r2SCAN+U gives NiPtRhO₆ (P3̄1c) a calculated band gap E_g of 0.00 eV. DFT-HSE06 gives PdPtSi (Pnma) a calculated band gap E_g of 0.00 eV.